compound & space group & system & theory & remark & result \\
\hline
amorphous In-Ga-Zn-O (In:Ga:Zn = 1:2:1) & - & O atom (bonded to 1 In, 1 Ga and 1 Zn; 3.91 Å from the defect) at interstitial H (charge -1; as H on metal; nearest metals In at 1.7 Å, Ga at 1.8 Å, Ga at 2.5 Å, Zn at 3.1 Å and Ga at 3.4 Å) & HSE06 on r2SCAN geometries & such values missed their lab check; a learned potential made the glass; usually not the lowest form at this charge; includes a lasting rearrangement of the glass & ¹⁷O quadrupole coupling C_Q (eQV_zz/h) 6.04 MHz \\
attack by H$_2$O$_2$, with retention of its O–O bond, that ruptures the Sc–O bond of a ScF$_2$(H$_2$O)-OSc(OH)$_2$(H$_2$O) cluster representing Sc$_2$O$_3$ in aqueous medium & - & 3 additional explicit water molecules, 1 M etchant, pathway in which the metal first binds the incoming group & PBE0-D3(BJ)/SMD//B3LYP-D4 & this method missed its lab check; the metal has fewer neighbors than in many solids, so may react far more easily than its film; the metal may hold too few waters; ωB97M-V's barriers on metals are below measured ones; forms with a further bridge, which can be much lower, were left out & activation free energy at 25 °C (largest rise from the reactants or any earlier minimum) 36.6 kJ/mol; log10 of the Eyring rate constant per bond (s⁻¹) at 25 °C and 1 M etchant 6.4 \\
MgZnO$_2$ & Pmc2$_1$, no. 26 & C at the Mg position (C$_{Mg}$), alloy with an ordered atomic arrangement & r2SCAN with HSE06 band edges & a further charge may be stable; a charge may not be stable & highest thermodynamically stable charge state 2 e; lower end of the stable charge-state range 0.00 e \\
amorphous In-Ga-Zn-O (In:Ga:Zn = 3:2:1) & - & O atom (bonded to 1 In, 1 Ga and 1 Zn; 3.30 Å from the defect) at an O vacancy (charge 0; the missing O was bonded to 1 In, 1 Ga and 1 Zn; nearest metals In at 1.8 Å, Ga at 2.5 Å, Zn at 2.6 Å, Zn at 2.7 Å and In at 3.3 Å) & HSE06 on r2SCAN geometries & such values missed their lab check; a learned potential made the glass; it may ionize in a larger cell & ¹⁷O quadrupole coupling C_Q (eQV_zz/h) 4.67 MHz \\
C_i near the SiO$_2$/4H-SiC(0001) and (000-1) interfaces (structure model 3) & - & 0.6 Å into the amorphous SiO2 from interface 2, the C face, (000-1), of 4H-SiC against SiO2, bonded to 1 C + 1 O at charge +2, bonded to 1 C + 1 H + 2 Si at charge -2 & r2SCAN meta-GGA & one site in one model; one charge is only metastable; includes a wider rearrangement of the stack; the defect moves or rebonds away from this site; the same calculation in HSE06 missed its lab check & ε(-1/-2) − E$_{VBM}$, 4H-SiC 2.85 eV \\
CoSi2 & Fm-3m & K migration by the vacancy mechanism, on Si's site, paired with a vacancy of Si & RPBE on r2SCAN geometries & not checked against measurements; an upper bound; activation energies built on it missed their lab check & E$_m$ (3D) 3.08 eV \\
reaction Rh(C2H4)2(acac)* + O* → Rh(C2H4)2* + CH3C(O)2CHC(CH3)O* on Rh(100) & - & acac: acetylacetonate & rev-vdW-DF2 & this method missed its lab check; only an estimate, as no saddle converged & activation barrier with respect to the separately adsorbed reactants 1.81 eV \\
bixbyite yttrium(III) oxide & - & Co at the Y position (Co$_{Y}$), on Y bonded to 6 O at 2.28 Å on average, magnetization 3 μB per cell at charge -1 and 2 μB per cell at charge -2, not the lowest-energy form at charge -1 & DD-r2SCAN & - & double acceptor level (−1/−2) above E$_v$ 5.96 eV; double acceptor level (−1/−2) below E$_c$ 0.85 eV \\
tantalum metal & Im$\bar{3}$m, no. 229 & substitutional K dopant (K$_{Ta}$) & r2SCAN meta-GGA & - & net Bader charge of potassium 0.43 e; local magnetic moment on K 0 Bohr magnetons; trace of the relaxation volume tensor 10.0 Å3; shortest K-Ta interatomic distance 3.00 Å \\
Ru(dmpd)2 adsorbed on Ru(0001) precovered with 5.0 O per nm² & - & 1.59 nm² cell, dmpd: 2,4-dimethylpentadienyl & rev-vdW-DF2 & - & net atoms-in-molecules (AIM) charge of the adsorbate 0.07 e; adsorption-induced work function change -1.50 eV; wavenumber of the stiffest harmonic adsorbate mode 3105 cm⁻¹ \\
amorphous In-Ga-Zn-O (In:Ga:Zn = 1:4:1) & - & Ga atom (bonded to 5 O; 2.59 Å from the defect) at interstitial H (charge -1; as a hydroxyl; nearest metals Ga at 2.4 Å, Ga at 2.5 Å, Ga at 2.6 Å, Ga at 3.0 Å and In at 3.1 Å) & HSE06 on r2SCAN geometries & such values missed their lab check; a learned potential made the glass; metals trap two of the electrons, and in HSE06 such forms are almost never as stable as charge +1 & ⁷¹Ga quadrupolar coupling constant C_Q 28.3 MHz \\
α-cristobalite SiO2(101) with 4.9 F per nm², then modified (O replaced by 2 F: 0.6 per nm²) & - & recoil ejection of Si from the surface, kick along the outward normal to the Si atom and not to its ligands, which has 2 Si-O and 2 Si-F bonds to the surface or its ligands and lies 1.00 Å below the highest atom, 1.63 nm² cell at 0 K & r2SCAN meta-GGA & not checked against measurements & unrelaxed removal energy of neutral Si (all atoms fixed) 22.98 eV \\
otherwise H-saturated 3C-SiC(001)-2×1 slab & - & reaction SiH2Cl2(g) → SiHCl2* + H* (dissociative adsorption) at the two atoms of one dimer (bare Si and bare Si), A = 1.52 nm² per surface cell & transition-state theory on HSE06-D3(BJ)//r2SCAN+rVV10 & r2SCAN+rVV10 missed its lab check on barriers; a barrierless path may exist & lg(r/s⁻¹) per free surface site, gas → TS, 1 Torr, 1100 °C 3.4; lg(r/s⁻¹) per free surface site, gas → TS, 1 Torr, 1350 °C 3.2; lg(r/s⁻¹) per free surface site, gas → TS, 1 Torr, 1600 °C 3.0; common logarithm of the rate constant in s⁻¹ for the adsorbed reactant to cross the barrier at 1100 °C 11.9; common logarithm of the rate constant in s⁻¹ for the adsorbed reactant to cross the barrier at 1350 °C 12.0; common logarithm of the rate constant in s⁻¹ for the adsorbed reactant to cross the barrier at 1600 °C 12.0 \\
Ni3Si & Pm-3m & He trapped at a vacancy of Ni, He next to 8 Ni and 4 Si, including the vacancy's formation, He taken from He gas, removed Ni referred to the pure element & RPBE on rescaled r2SCAN geometries & not checked against measurements & E$_{sol}$ (no ZPE) 3.59 eV; heat of solution with the ZPE correction calculated in r2SCAN 3.69 eV \\
gaseous TaCl5(NMe3) & - & name: pentachloro(trimethylamine)tantalum & G0W0@ωB97X-D3(BJ)//ωB97X-D3(BJ) & not checked against measurements & electron binding energy of occupied level 13, numbered downward from the highest with degenerate levels taken together 14.4 eV; electron binding energy of occupied level 14, numbered downward from the highest with degenerate levels taken together 15.1 eV; electron binding energy of occupied level 15, numbered downward from the highest with degenerate levels taken together 16.9 eV; electron binding energy of occupied level 16, numbered downward from the highest with degenerate levels taken together 17.6 eV; electron binding energy of occupied level 17, numbered downward from the highest with degenerate levels taken together 21.0 eV; electron binding energy of occupied level 18, numbered downward from the highest with degenerate levels taken together 23.8 eV \\
reaction 5/3 AlH3(N(CH3)3)(g) + WBr5(g) → W(s) + 5/3 AlBr3(g) + 5/3 N(CH3)3(g) + 5/2 H2(g) & - & - & ωB97M-V with measured sublimation enthalpies & this method missed its lab check & enthalpy of reaction at 298 K -5.12 eV \\